| compound | space group | case | theory | remark | result |
|---|---|---|---|---|---|
| (100)-oriented TiZrSr2O6 surface | I4/m, #87 | slab thickness = 11.2 Å | DFT-PBE | doubtful: it includes the strain energy of another functional's geometry | E_surf 1.08 J/m^2 |
| Ni3W4 | Fmm2, #42 | Mn replacing W (Mn_W) (site 4 of 4), 12.5% Mn doping | DFT-PBE | - | lattice parameter along the a axis 3.449 Å; b lattice parameter 4.026 Å; unit cell dimension c 27.52 Å; avg. dopant–NN distance (12 neighbors) 2.716 Å; ΔV/V (per-atom volumes) -2.338 % |